Calculated properties

Sc2FeCo3 in R-3m, -0.8% biaxial strain in the (0001) plane by PBEsol (remark: doubtful) => lattice parameter c 11.47 Å, relative change in the (0001) interplanar spacing 0.518 %
scandium tantalate in No. 4, sheared by +4.5% between the [100] and [010] axes by r²SCAN => avg. NN distance rNN 2.012 Å, shortest O nearest-neighbour distance 1.924 Å, maximum distance from O to its first-shell neighbors 2.344 Å
PbSrSTe in No. 160 by WC => average volume per atom 30.4 A^3/atom
Pb4SnS4Te in I4mm by MS0 => calculated minimum vertical band gap 0.725 eV